First-principles data

crystal & case & method & remark & distance covered in the barrier-crossing hop [Å] & net displacement of the most displaced host atom in the barrier-crossing event [Å] & single-hop migration barrier from the shallower site (coarser settings) [eV] & ΔE‡ for that one hop from the deeper to the shallower site (coarser settings) [eV] \\
\hline
amorphous CaMgSi2O6 & one Ar atom, at one cell's bottleneck, in a ring of 1 Ca, 2 Mg, 3 Si and 6 O atoms, centred 1.97 Å from the nearest atom of the undisturbed glass, closest contact Ar to O 2.52 Å & r2SCAN+rVV10 & a learned potential made the glass; bonds of the glass change & 3.3 & 1.1 & 0.42 & 1.02 \\
amorphous GeSe & one N2 molecule, at one cell's bottleneck, in a ring of 8 Ge and 7 Se atoms, centred 2.31 Å from the nearest atom of the undisturbed glass, closest contact N to Ge 2.74 Å & r2SCAN+rVV10 & a learned potential made the glass; bonds of the glass change; a lower path may be missing & 4.3 & 0.8 & 0.54 & 1.12 \\